compound & case & theory & remark & areal density of contacts between gallium in the film and oxygen in the electrode [per nm²] & shortest contact distance between film Ga and electrode O atoms [Å] & interatomic distance averaged over Ga(film)···O(electrode) contacts [Å] & areal density of contacts between gallium in the film and vanadium in the electrode [per nm²] & minimum Ga(film)–V(electrode) interatomic distance d$_{min}$ [Å] & interatomic distance averaged over Ga(film)···V(electrode) contacts [Å] \\
\hline
short-circuited SrVO$_{3}$(001)/wurtzite GaN(0001)/SrVO$_{3}$(001) capacitor with VO$_{2}$-terminated electrodes & 8 cation planes thick, cubic perovskite SrVO3 strained to fit the film, abrupt single-domain model, at the interface that the polarization points toward & r²SCAN+rVV10 & not checked against measurements; an electrode reconstructed & 9.1 & 1.96 & 1.96 & 20.5 & 2.47 & 3.00 \\